formula & symmetry & case & method & remark & result \\
\hline
Bi2GaZr6(10-10) surface & No. 189 & slab thickness = 6.6 Å & DFT (r2SCAN) & - & nearest-neighbor distance averaged over all atoms 2.828 angstrom; z_max − z_min of the slab's atomic positions 4.724 angstrom; shortest nearest-neighbor distance 2.700 angstrom \\
OsGa2 & Fddd & neutral Ga-on-Os antisite, 36-atom cell, Ga-rich & rev-vdW-DF2 & doubtful: it includes the strain energy of another functional's geometry & E_form 2.85 eV \\
SeS7 & P1 & - & PBEsol+D3 & doubtful: it includes the strain energy of another functional's geometry & mixing energy relative to Se and S in the C2221 structure 8.395 meV per atom \\
HfTiN2 & C2/m & (100) surface, 9.3 Å film & DFT (r2SCAN) & - & nearest-neighbor distance averaged over all atoms 2.082 angstrom; z_max − z_min of the slab's atomic positions 7.701 angstrom; shortest nearest-neighbor distance 1.963 angstrom \\
W3Si5C8 & Pm & B substituting for C (site 7 of 8), 1 in 16 & DFT (r2SCAN) & - & near-Fermi-level density of states (DOS, window half-width ≈ 0.4 eV) 0.359 states/eV per atom \\
Si2V2W & No. 127 & - & DFT (r2SCAN) & - & cell parameter a 6.443 angstrom; c lattice constant 3.220 angstrom \\
CaSi3 & No. 139 & - & AM05 & - & near-Fermi-level density of states (DOS, window half-width ≈ 0.4 eV) 0.345 states/eV per atom \\
BiCsF6Rb2 & No. 146 & V(F)^× center (site 2 of 2), supercell size: 40 atoms & DFT-PBEsol & - & average outward relaxation of the first-neighbor shell around the defect 0.058 angstrom; largest displacement of a host atom 0.423 angstrom \\
Ti2ZnAl3 & - & (100) film, about 8 Å thick (on the ordered crystal's own axes) & vdW-DF-cx & - & near-Fermi-level density of states (DOS, window half-width ≈ 0.2 eV) 0.639 states/eV per atom \\
CrAl12 & Im-3 & - & PBEsol+DMFT & - & largest screened d-shell local moment in the paramagnetic phase 0.311 μB; largest unscreened (instantaneous) d-shell local moment 1.974 μB; quasiparticle mass enhancement 1.083 \\
MgSnAt4 & - & neutral Sn vacancy in a sheet, 36-atom cell & DFT (r2SCAN) & - & thickness between the outermost atoms 3.671 angstrom; average outward relaxation of the first-neighbor shell around the defect -0.062 angstrom; largest displacement of a host atom 0.184 angstrom \\
As2MnSc3Zr3 & No. 157 & Zr(i)^× center, supercell size: 27 atoms & DFT (r2SCAN) & - & near-Fermi-level density of states (DOS, window half-width ≈ 0.4 eV) 0.849 states/eV per atom \\
MgPb3S4 & No. 166 & V(S)^× center (next to 6 Pb), supercell size: 32 atoms & DFT (r2SCAN) & - & average outward relaxation of the first-neighbor shell around the defect -0.088 angstrom; largest displacement of a host atom 0.093 angstrom \\
CTi2V(11-20) surface & No. 194 & slab thickness = 4.4 Å & PET-OMat-S (machine-learned potential) & - & surface energy 2.11 J m-2 \\
F8Ni2Pt & - & (001)-cut slab, thickness ≈ 8 Å, indices referred to the ordered cell, Br substituted for the outermost F & HISS & - & calculated energy gap 3.22 eV \\
hafnium nitride(11-20) surface & No. 194 & slab thickness = 7.9 Å & vdW-DF3-opt2 & - & near-Fermi-level density of states (DOS, window half-width ≈ 0.2 eV) 0.339 states/eV per atom \\
Ga2GeTe(110) surface & No. 122 & slab thickness = 8.4 Å & HISS & - & calculated min. direct gap 1.759 eV \\
As10B24HgP10Sb5 & No. 5 & - & DFT (LDA) & doubtful & largest on-site spin moment 0.077 μB \\
Hf2N4NbZr & No. 119 & - & DFT-PBEsol & - & elastic stiffness coefficient c33 645.5 GPa; elastic stiffness coefficient c44 116.6 GPa; ν_VRH 0.263; longitudinal sound speed in the polycrystalline material 6.797 km s⁻¹; isotropic aggregate VS 3.853 km s⁻¹; Debye temperature ΘD from the average sound velocity 568.7 K \\
LaPtPdAl2 & P4/nmm & - & r²SCAN+SOC & - & mean atomic volume 19.5 A^3/atom \\
Zr3Se2Te4 & P-3m1 & neutral Zr vacancy (next to 6 Se), 36-atom cell & SG4 & - & near-Fermi-level density of states (DOS, window half-width ≈ 0.4 eV) 0.452 states/eV per atom \\
BaRh2Sn(10-10) surface & No. 194 & slab thickness = 7.9 Å & hybrid DFT (HSE06) & doubtful: it includes the strain energy of another functional's geometry & surface energy 1.22 J m-2 \\
Co5Ga2Mn(100) surface & No. 139 & slab thickness = 8.0 Å & HISS & doubtful: it includes the strain energy of another functional's geometry & surface energy 1.23 J m-2 \\
LaMg3Rh8 & No. 8 & - & DFT (r2SCAN) & - & near-Fermi-level density of states (DOS, window half-width ≈ 0.4 eV) 0.842 states/eV per atom \\
Au12InSi & No. 148 & - & v2-sregTM & - & optical reflectivity at a wavelength of 589 nm 69.96 %; real part of the complex refractive index at 589 nm 1.366; k (589 nm) 3.548; real part of the complex refractive index at 193 nm 1.652; k (193 nm) 1.622 \\
In6ReO12 & R-3 & neutral Cu interstitial, 38-atom cell & DFT-PBEsol & - & near-Fermi-level density of states (DOS, window half-width ≈ 0.4 eV) 0.225 states/eV per atom; spin polarization around the Fermi energy 54.24 %; net μ_spin per cell 2.915 μB; largest on-site spin moment 1.176 μB \\
Hg2MgTe4Zn & No. 160 & V(Hg)^× center (site 2 of 2), supercell size: 32 atoms & hybrid DFT (HSE06) & - & calculated largest energy gap near the Fermi level 1.006 eV; calculated electronic gap between occupied and empty levels 0.000 eV \\
Cs2SnCl3Br & I4mm & (100) surface, 5.5 Å film & hybrid DFT (HSE06) & - & calculated min. direct gap 3.689 eV \\
AlGaS4Sr & No. 23 & - & hybrid DFT (HSE06) & - & directional harmonic mean hole mass ⟨1/mh*⟩⁻¹ 0.849 m₀; modulus of rigidity (Hill average) 22.91 GPa; Hill-averaged Young's modulus 56.93 GPa; ΔE_mix vs. I422 SrAl2S4 and I422 SrGa2S4 0.825 meV per atom; ν_VRH 0.242; longitudinal sound speed in the polycrystalline material 4.647 km s⁻¹ \\
InMgSc2 & No. 63 & Zn(In) center, site fraction 1/12 & DFT (LDA) & doubtful: it includes the strain energy of another functional's geometry & substitution energy 0.71 eV \\
AgAsRb2S4 & No. 2 & - & B3LYP & - & calculated largest energy gap near the Fermi level 3.067 eV; calculated electronic gap between occupied and empty levels 3.067 eV \\
B2CaRh2(010) surface & No. 70 & slab thickness = 4.6 Å & DFT (r2SCAN) & - & near-Fermi-level density of states (DOS, window half-width ≈ 0.2 eV) 0.409 states/eV per atom \\